Computed values

PBEsol at r2SCAN's lattice predicts that an Oᵢ-Si_Hf pair in polar orthorhombic HfO₂ (Pca2₁, orthorhombic) (defect charge +2, O site with CN = 3, C1 point symmetry) has an average distance between the defect Si atom and 3 neighboring O atoms of 1.686 angstrom, a bond length O–O, 2nd shortest at the defect of 1.484 angstrom and a length of the defect's shortest O-O bond of 1.455 angstrom.
HSE06 at r2SCAN's lattice predicts that a Si_Al-N_O pair in θ-Al₂O₃ (C2/m, monoclinic) (defect charge +1, O site with CN = 3, C1 point symmetry) has an average distance between the defect Si atom and 3 neighboring O atoms of 1.648 angstrom and a nitrogen–silicon bond distance in the defect center of 1.720 angstrom.
RPBE at r2SCAN's lattice gives F on O's site next to Si on Y's site in cubic Y2O3 (Ia-3) (charge 0, C1 symmetry) an average distance between the defect Si atom and 3 neighboring O atoms of 1.716 angstrom and an average distance between the defect F atom and 2 neighboring Y atoms of 2.279 angstrom.